DFT results

In₈Sn₃ (C2/m, No. 12) by r²SCAN => formation energy 0.06 eV/atom
RuO2 (P42/mnm), Br substituting for O, 1 in 16 by GGA-PBEsol => density of states within about 0.4 eV of the Fermi level 0.648 states/eV per atom